Relaxed structures from a DFT study of C on N's site next to C on N's site in BN (F-43m)

They can include metastable forms, forms that only their symmetry keeps from distorting, and reference structures, such as a clean host or a free molecule. Many lattices were held, and may come from another functional. Learned potentials proposed many of the starting structures, and made any amorphous part.

A supercell with the defect (108 B, 2 C and 106 N atoms, charge -1, net moment 1 μB), relaxed in HSE06:
216
Lattice="0 10.8294 0 -10.8294 0 0 0 0 10.8294" pbc="T T T"
B -5.413 1.806 0
B -3.61 3.61 0
B -1.807 5.413 0
B -7.235 7.235 0.028
B -10.814 10.814 0.028
B -9.024 9.024 0.093
N -9.921 0.908 0.918
N -6.313 0.906 0.906
N -2.705 0.901 0.903
N -8.12 2.709 0.904
N -4.511 2.709 0.903
N -0.901 2.705 0.903
N -9.929 4.51 0.904
N -6.318 4.514 0.903
N -2.709 4.511 0.903
N -8.128 6.311 0.918
N -4.514 6.318 0.903
N -0.906 6.313 0.906
N -9.939 8.11 0.939
N -6.311 8.128 0.918
N -2.709 8.12 0.904
N -8.11 9.939 0.939
N -4.51 9.929 0.904
N -0.908 9.921 0.918
B -9.019 0.007 1.82
B -5.413 0.002 1.805
B -10.825 1.805 1.808
B -7.217 1.807 1.805
B -3.608 1.804 1.804
B -9.025 3.61 1.804
B -5.415 3.612 1.804
B -1.805 3.608 1.803
B -7.224 5.414 1.808
B -3.612 5.415 1.803
B -0.002 5.412 1.805
B -9.03 7.212 1.819
B -5.414 7.224 1.808
B -1.807 7.217 1.805
B -7.212 9.03 1.819
B -3.61 9.024 1.804
B -0.008 9.019 1.819
B -1.805 10.825 1.808
N -8.118 0.91 2.717
N -4.51 0.905 2.708
N -0.903 0.903 2.709
N -9.927 2.71 2.711
N -6.315 2.71 2.708
N -2.707 2.707 2.707
N -8.122 4.51 2.711
N -4.512 4.512 2.707
N -0.905 4.51 2.708
N -9.931 6.31 2.717
N -6.317 6.317 2.709
N -2.71 6.315 2.708
N -8.121 8.121 2.716
N -4.51 8.122 2.711
N -0.91 8.118 2.717
N -9.928 9.928 2.717
N -6.309 9.931 2.717
N -2.71 9.927 2.711
B -7.216 0.004 3.615
B -3.609 0 3.61
B -0.001 0 3.613
B -9.023 1.808 3.613
B -5.413 1.807 3.609
B -1.804 1.804 3.609
B -7.219 3.61 3.61
B -3.61 3.61 3.609
B 0 3.609 3.61
B -9.026 5.411 3.613
B -5.415 5.415 3.609
B -1.807 5.413 3.609
B -7.219 7.219 3.613
B -3.61 7.219 3.61
B -0.004 7.216 3.615
B -9.025 9.024 3.614
B -5.411 9.026 3.613
B -1.809 9.023 3.613
N -9.928 0.905 4.512
N -6.313 0.907 4.512
N -2.708 0.904 4.511
N -8.121 2.71 4.511
N -4.511 2.709 4.511
N -0.904 2.708 4.511
N -9.928 4.509 4.511
N -6.316 4.512 4.511
N -2.708 4.511 4.511
N -8.121 6.314 4.512
N -4.512 6.316 4.511
N -0.907 6.313 4.512
N -9.929 8.12 4.513
N -6.314 8.121 4.512
N -2.71 8.121 4.511
N -8.12 9.929 4.513
N -4.509 9.928 4.511
N -0.905 9.928 4.512
B -9.025 0.002 5.415
B -5.411 0.001 5.413
B -1.806 0.001 5.415
B -7.219 1.809 5.413
B -3.609 1.805 5.415
B -0.001 1.806 5.415
B -9.024 3.61 5.413
B -5.414 3.611 5.415
B -1.805 3.609 5.415
B -7.219 5.414 5.415
B -3.611 5.414 5.415
B -0.001 5.411 5.413
B -9.024 7.217 5.415
B -5.414 7.219 5.415
B -1.809 7.219 5.413
B -7.217 9.024 5.415
B -3.61 9.024 5.413
B -0.002 9.025 5.415
N -8.119 0.912 6.306
N -4.51 0.905 6.315
N -0.905 0.905 6.313
N -9.928 2.712 6.311
N -6.315 2.71 6.315
N -2.708 2.708 6.316
N -8.121 4.508 6.312
N -4.512 4.512 6.316
N -0.905 4.51 6.315
N -9.93 6.308 6.306
N -6.315 6.315 6.313
N -2.71 6.315 6.315
N -8.12 8.12 6.31
N -4.508 8.121 6.311
N -0.912 8.119 6.306
N -9.929 9.929 6.31
N -6.308 9.93 6.306
N -2.711 9.928 6.311
B -7.216 0.004 7.206
B -3.609 0 7.22
B 0.001 -0.001 7.221
B -9.026 1.808 7.214
B -5.413 1.806 7.22
B -1.804 1.804 7.22
B -7.219 3.611 7.22
B -3.61 3.61 7.22
B 0 3.609 7.22
B -9.023 5.411 7.214
B -5.416 5.416 7.22
B -1.806 5.413 7.22
B -7.22 7.22 7.221
B -3.611 7.219 7.22
B -0.004 7.216 7.206
B -9.024 9.024 7.218
B -5.411 9.023 7.214
B -1.808 9.026 7.214
N -9.924 0.916 8.104
N -6.311 0.908 8.117
N -2.706 0.903 8.121
N -8.12 2.711 8.12
N -4.51 2.709 8.121
N -0.903 2.706 8.121
N -9.929 4.509 8.12
N -6.316 4.513 8.121
N -2.709 4.51 8.121
N -8.125 6.304 8.104
N -4.513 6.316 8.121
N -0.908 6.311 8.117
N -9.947 8.102 8.078
N -6.303 8.125 8.104
N -2.71 8.12 8.12
N -8.102 9.947 8.078
N -4.509 9.929 8.12
N -0.916 9.924 8.104
B -5.413 0.004 9.026
B -10.823 1.796 9.022
B -7.215 1.807 9.026
B -3.607 1.805 9.024
B -9.025 3.61 9.024
B -5.415 3.613 9.024
B -1.805 3.607 9.024
B -7.226 5.423 9.022
B -3.613 5.415 9.024
B -0.004 5.413 9.026
B -9.041 7.223 9.007
B -5.424 7.226 9.022
B -1.807 7.215 9.026
B -10.826 9.008 9.007
B -7.223 9.041 9.007
B -3.61 9.024 9.024
B -9.008 10.826 9.007
B -1.796 10.823 9.022
N -8.105 0.915 9.924
N -4.506 0.908 9.927
N -0.897 0.897 9.926
N -9.925 2.705 9.927
N -6.312 2.713 9.927
N -2.706 2.706 9.926
N -8.124 4.515 9.927
N -4.513 4.513 9.926
N -0.907 4.506 9.927
N -9.944 6.304 9.924
N -6.322 6.322 9.926
N -2.713 6.312 9.927
C -8.145 8.145 9.884
N -4.515 8.124 9.927
N -0.915 8.105 9.924
C -9.905 9.905 9.884
N -6.304 9.944 9.924
N -2.705 9.925 9.927
B -7.22 -0.001 10.827
B -3.606 -0.001 10.828
B -9.019 1.798 10.826
B -1.799 1.799 10.828
B -7.221 3.613 10.828
B 0.001 3.606 10.828
B -9.03 5.422 10.826
B -5.42 5.42 10.828
B -3.613 7.22 10.828
B 0.001 7.22 10.826
B -5.422 9.03 10.826
B -1.798 9.019 10.826
